First-principles data

HSE06+BSE predicts that AGS in R3m has a median energy of optical excitations of 5.063 eV. CHGNet 0.3.0+D3(BJ) (machine-learned potential) gives Sr2Ca2SiGe in Imma (+1.5% isotropic strain within the (001) plane) (remark: doubtful: it relaxed to a cell whose proportions differ from the given one's by over 8%) a strain energy of 1.805 meV per atom and a mean in-plane normal stress in the tension-positive convention of 0.609 GPa. HSE03 gives La3Ru2Si3 in C2/m (on the lattice of La3Ru2Ge3) a computed band gap of 0.00 eV. LDA gives NaTlIn2ICl3 in Pm a harmonic mean of the directional hole effective masses of 1.919 m_e. HSE06 predicts that Y3RhAgPdGa3 in P-6 (-1.5% uniaxial strain along [11-20]) has a computed band gap of 0.00 eV. PBEsol gives Mg2CdZn2O5 in I-4m2 a softest optical mode frequency at q = 0 (negative if unstable) of 64.45 1/cm. r2SCAN+D3(BJ) predicts that HfNbS4 in C2/m has a V/N of 20.6 A^3/atom. HSE06 predicts that K2HgSiTe4 in I-42m (+1.5% [001] uniaxial strain) has an average lateral strain of -0.247 %. MACE-MPA-0 (machine-learned potential) predicts that Pt7Al in Fm-3m (+3% uniaxial strain along [111], other dimensions held) has a strain energy of 14.40 meV per atom and a uniaxial stress (+ tensile, − compressive) of 9.513 GPa. LDA gives Nb5Te2 in I4/mmm an electronic DOS in a window of about ±0.2 eV centered on the Fermi energy of 0.854 states/eV per atom. r2SCAN gives PtIrNi in P3m1 (on the lattice of PtCoNi) an average nearest-neighbour interatomic distance of 2.514 Å and a mean bond length between the Ir site and its 12 nearest neighbours of 2.589 Å. PBEsol gives Co5Al4Ge in P4/mmm a magnetic moment of 0.13 μB per atom. r2SCAN+rVV10 gives H4MnAs3NS6 in R3 a magnetic moment of 0.33 μB per atom. MS-PBEl gives Mg2Pt3Si in R-3m (with the lattice vectors of Mg2Ni3Si) an electronic DOS in a window of about ±0.2 eV centered on the Fermi energy of 0.260 states/eV per atom. LAK predicts that Fe2Pd3Ni3 in Pm (+1.5% biaxial strain in the (001) plane) has an electronic DOS in a window of about ±0.2 eV centered on the Fermi energy of 0.674 states/eV per atom, a degree of spin polarisation around EF of -62.54 % and a highest spin magnetic moment among all atomic sites of 3.117 μB. rVV10 gives MoVS2Se2 in P-6m2 a V/N of 19.5 A^3/atom. HSEsol predicts that MgCdAgInS4 in Cm has a photon energy at which the absorption coefficient reaches 10 μm⁻¹ of 3.753 eV, a reflectance R at λ = 589 nm of 17.20 %, a refractive index at 589 nm of 2.407, an extinction coefficient k at 589 nm of 0.139, a refractive index at 193 nm of 2.362 and an extinction coefficient k at 193 nm of 1.401. r2SCAN predicts that InBP2 in P3m1 (-1.5% isotropic strain within the (0001) plane) has a unit cell dimension a of 3.591 Å, a c-axis lattice parameter of 12.67 Å, a mass per unit volume of 4.401 g/cm3, an average nearest-neighbour interatomic distance of 2.165 Å, a smallest first-neighbour distance of phosphorus of 1.954 Å and a maximum first-shell P–neighbour separation r_max of 2.461 Å. SevenNet-l3i5 (machine-learned potential) gives BaAl2B2O7 in Cmcm a softest optical mode frequency at q = 0 (negative if unstable) of 71.76 1/cm. r2SCAN predicts that MoFeIrGe in F-43m (remark: not the ground state) has a θD from elastic constants of 358.9 K. SevenNet-0 (machine-learned potential) predicts that Pd4FeNi4 in I4/mmm has a softest optical mode frequency at q = 0 (negative if unstable) of 79.91 1/cm. r2SCAN+SOC gives La2Zn5Al3 in P-4m2 (pressure: 1.5 GPa) (remark: doubtful) an electronic DOS in a window of about ±0.2 eV centered on the Fermi energy of 0.364 states/eV per atom. r2SCAN predicts that HMnOF in Cmc2_1 has a formation energy per atom of -2.00 eV per atom. mBEEF gives Mo3B2 in P4/mbm a computed band gap of 0.00 eV.